DFT results

crystal & space group & system & functional & remark & result \\
\hline
SiO2 on Si0.75Ge0.25(001) strained to Si & - & O atom (bonded to 2 Si at 1.61 to 1.68 Å with an angle of 150°; 2.5 Å from the defect's centre; 0.1 Å into the Si0.75Ge0.25 from the interface) at interstitial H (charge +1; 1.0 Å into the Si0.75Ge0.25 from the interface) in a stack & r2SCAN ΔSCF on HSE06 geometries & atoms' shifts narrowly missed their lab check; one small model of the interface; the alloy is an ordered stand-in & change in the same atom's O 1s binding energy on introducing the defect 0.91 eV \\
alpha-quartz SiO$_{2}$ & - & O self-interstitial, charge -2, atom: O with 2 Si at 1.67 to 1.75 Å, part of the defect & r2SCAN ΔSCF & such values missed their lab check & binding-energy shift of the O 1s photoemission peak from its position in the defect-free material -4.54 eV; initial-state contribution to the O 1s core-level shift relative to the perfect crystal -4.08 eV; screening contribution to the O 1s binding-energy shift with respect to the pristine crystal -0.46 eV \\
diamond cubic Si & Fd-3m & Al on Si's site next to interstitial O, charge -1, atom: O with 1 Si at 1.59 Å and 1 Al at 1.69 Å, part of the defect & PBEsol ΔSCF on r2SCAN geometries & such values missed their lab check; one k-point can split like atoms by about 0.3 eV & O 1s core-level shift with respect to the oxygen interstitial in the 0 charge state -1.29 eV \\
amorphous 1:1:2 indium-gallium-zinc oxide & - & O atom (neighbours Ga at 1.80 Å (which has 4 O), Zn at 1.87 Å (4 O), Zn at 1.96 Å (3 O); 2.47 Å from the defect) at an O vacancy holding one H (charge +1; as H on metal; the missing O was bonded to 1 In, 1 Ga and 2 Zn; nearest metals In at 2.0 Å, Zn at 2.3 Å, Zn at 2.4 Å, Ga at 2.7 Å and Zn at 3.5 Å) & LAK ΔSCF on r2SCAN geometries & not checked against measurements; a learned potential made the glass; includes a lasting rearrangement of the glass; without the cell's charged background, about 0.2 eV higher per unit of positive charge & O 1s core-level binding energy shift relative to the O average in the defect-free film 0.28 eV \\